First-principles data

* Ti diffusion along the Σ11 (332)[1-10] symmetric tilt grain boundary in bcc Mo: RPBE (remark: the same calculation in r2SCAN missed its lab check) diffusion activation energy along [1-10], including any defect formation 3.06 eV, diffusion activation energy along [11-3], including any defect formation 2.68 eV, change in diffusion activation energy from bulk to boundary (direction of lowest activation energy) -1.41 eV, Qgb,min − Q_bulk + E_seg -1.32 eV
* Mg diffusion along the coincidence interface of Ru(0001) with Ti-terminated TiN(111), matched at 16:13 surface cells, rotated by 13.9°, TiN strained by 0.3% and 0.3%: RPBE (remark: the same calculation in r2SCAN missed its lab check; an idealized interface) diffusion activation energy along [2-1-10], including any defect formation 3.66 eV, diffusion activation energy along [01-10], including any defect formation 3.66 eV, change in diffusion activation energy from bulk to boundary (direction of lowest activation energy) -0.88 eV, Qgb,min − Q_bulk + E_seg -1.18 eV
* platinum diffusion in the Ru lattice: RPBE (remark: the same calculation in r2SCAN missed its lab check) Qd, including any defect formation 4.68 eV
* bulk diffusion of Ge in fcc Ir: DFT-r2SCAN (remark: this method missed its lab check) Qd, including any defect formation 3.50 eV
* grain-boundary diffusion of Cl along the Σ11 (113)[1-10] symmetric tilt boundary of fcc Au: DFT-r2SCAN (remark: this method missed its lab check) diffusion activation energy along [1-10], including any defect formation 0.83 eV, diffusion activation energy along [33-2], including any defect formation 1.07 eV, change in diffusion activation energy from bulk to boundary (direction of lowest activation energy) 0.09 eV, Qgb,min − Q_bulk + E_seg -0.30 eV
* B diffusion along the Σ5 (310)[001] symmetric tilt grain boundary in fcc Cu: RPBE (remark: the same calculation in r2SCAN missed its lab check) diffusion activation energy along [001], including any defect formation 0.96 eV, diffusion activation energy along [1-30], including any defect formation 1.28 eV, change in diffusion activation energy from bulk to boundary (direction of lowest activation energy) 0.08 eV, Qgb,min − Q_bulk + E_seg -1.22 eV
* H diffusion along the coincidence interface between Cu (111) and the (0001) face of β-Si3N4, domain-matched at 9:1 surface unit cells, 0° twist, Si3N4 carrying strains of -0.3% and -0.3%: DFT-r2SCAN (remark: this method missed its lab check; an idealized interface) diffusion activation energy along [-101], including any defect formation 0.66 eV, diffusion activation energy along [1-21], including any defect formation 0.66 eV, change in diffusion activation energy from bulk to boundary (direction of lowest activation energy) 0.30 eV, Qgb,min − Q_bulk + E_seg -0.16 eV
* diffusion of chlorine along the Σ3 (111)[1-10] symmetrical tilt grain boundary in face-centered cubic rhodium: DFT-r2SCAN (remark: this method missed its lab check) diffusion activation energy along [1-10], including any defect formation 2.22 eV, diffusion activation energy along [11-2], including any defect formation 2.22 eV, change in diffusion activation energy from bulk to boundary (direction of lowest activation energy) -0.51 eV, Qgb,min − Q_bulk + E_seg -0.61 eV
* F diffusion along the coherent interface of W(001) with TiN(001), domain-matched at 1:1 surface unit cells, 0° twist, TiN carrying strains of 5.9% and 5.9%: RPBE (remark: the same calculation in r2SCAN missed its lab check; an idealized interface; metastable, as the host can rebuild around the defect) diffusion activation energy along [010], including any defect formation 0.69 eV, diffusion activation energy along [-100], including any defect formation 0.69 eV, change in diffusion activation energy from bulk to boundary (direction of lowest activation energy) -0.45 eV, Qgb,min − Q_bulk + E_seg -2.28 eV
* Sn diffusion along the coincidence interface of Cu(111) with Ti-terminated TiN(111), matched at 4:3 surface cells, rotated by 30°, TiN strained by -2.4% and -2.4%: RPBE (remark: the same calculation in r2SCAN missed its lab check; an idealized interface) diffusion activation energy along [-101], including any defect formation 1.30 eV, diffusion activation energy along [1-21], including any defect formation 1.30 eV, change in diffusion activation energy from bulk to boundary (direction of lowest activation energy) -0.16 eV, Qgb,min − Q_bulk + E_seg -0.57 eV
* F diffusion along the Σ9 (114)[1-10] symmetric tilt grain boundary in bcc W: DFT-PBEsol (remark: the same calculation in r2SCAN missed its lab check) diffusion activation energy along [1-10], including any defect formation 0.87 eV, diffusion activation energy along [22-1], including any defect formation 3.86 eV, change in diffusion activation energy from bulk to boundary (direction of lowest activation energy) -0.18 eV, Qgb,min − Q_bulk + E_seg -3.44 eV
* Pb diffusion along the coincidence-site-lattice interface between Rh(111) and Al-terminated α-Al2O3(0001), domain-matched at 3:1 surface unit cells, 30° twist, Al2O3 carrying strains of -2.2% and -2.2%: DFT-PBEsol (remark: the same calculation in r2SCAN missed its lab check; an idealized interface; the cell's two interfaces act on each other across the thin layer) diffusion activation energy along [-101], including any defect formation 2.50 eV, diffusion activation energy along [1-21], including any defect formation 2.50 eV, change in diffusion activation energy from bulk to boundary (direction of lowest activation energy) -1.07 eV, Qgb,min − Q_bulk + E_seg -2.27 eV
* F diffusion along the coincidence interface of Rh(111) with bcc Ta(110), 6:5 lattice match, 19.5° rotation, strains of -0.4% and -2.4% in Ta: RPBE (remark: the same calculation in r2SCAN missed its lab check; an idealized interface; metastable, as the host can rebuild around the defect) diffusion activation energy along [1-21], including any defect formation 1.88 eV
* In diffusing along the Ir(111)/TiN(111) CSL interface (Ti termination), domain-matched at 16:13 surface unit cells, 13.9° twist, TiN carrying strains of 0.8% and 0.8%: DFT-r2SCAN (remark: this method missed its lab check; an idealized interface; metastable, as the host can rebuild around the defect) diffusion activation energy along [-101], including any defect formation 3.57 eV, diffusion activation energy along [1-21], including any defect formation 3.57 eV, change in diffusion activation energy from bulk to boundary (direction of lowest activation energy) -0.37 eV, Qgb,min − Q_bulk + E_seg -0.78 eV
* Al diffusion along the coincidence interface of Cu(111) with bcc Ta(110), 14:10 lattice match, 10.2° rotation, strains of 3.1% and -2.7% in Ta: DFT-PBEsol (remark: the same calculation in r2SCAN missed its lab check; an idealized interface; may depend on the cell's width) diffusion activation energy along [-101], including any defect formation 1.62 eV, diffusion activation energy along [1-21], including any defect formation 1.62 eV, change in diffusion activation energy from bulk to boundary (direction of lowest activation energy) -0.36 eV, Qgb,min − Q_bulk + E_seg -0.40 eV
* diffusion of Pd along the Ir(111)–α-quartz SiO2(0001) coincidence boundary, SiO2 being O-terminated, domain-matched at 13:4 surface unit cells, 13.9° twist, SiO2 carrying strains of -0.4% and -0.4%: RPBE (remark: the same calculation in r2SCAN missed its lab check; an idealized interface) diffusion activation energy along [-101], including any defect formation 2.39 eV, diffusion activation energy along [1-21], including any defect formation 2.39 eV, change in diffusion activation energy from bulk to boundary (direction of lowest activation energy) -1.53 eV, Qgb,min − Q_bulk + E_seg -2.49 eV